BaCa₂LaNi [P4/mmm, no. 123], neutral point defect Ca_La, supercell size: 30 atoms, reference: pure elements by r2SCAN+SOC -> E_f 0.3 eV
Se [P212121], neutral Se vacancy (site 4 of 4), 32-atom cell, from the pure elements by r2SCAN meta-GGA (remark: doubtful: it includes the strain energy of another functional's geometry) -> E_f 0.1 eV